Calculated properties

| compound | space group | case | method | remark | isotropic hyperfine coupling constant of ¹⁷⁷Hf [MHz] | axial part (A∥ − A$_{iso}$)/2 of the ¹⁷⁷Hf hyperfine tensor [MHz] |
|---|---|---|---|---|---|---|
| monoclinic HfO$_2$ | - | Mg–Ta complex (MgHf–TaHf), charge 0, spin 1/2, about C1 symmetry, nucleus: Hf with 7 O at 2.04 to 2.23 Å, 2.23 Å from the atom with the most spin | PBEsol on HSE06 geometries | this charge is never the stable one; the isotropic part lacks core polarization | -12.9 | -0.45 |
| HfZrO4 | Pc | F on O's site next to F on O's site, polar orthorhombic phase, Hf and Zr in alternate (001) planes, charge -1, spin 1/2, on the O site with 1 Hf and 2 Zr at a mean 2.11 Å and the O site with 1 Hf and 2 Zr at a mean 2.11 Å, about C1 symmetry, nucleus: Hf with 7 O at 2.04 to 2.23 Å, 3.5 Å from the atom with the most spin | HSE | hardly checked against measurements for such a metal; this charge is never the stable one; the isotropic part lacks core polarization | -10.3 | 2.33 |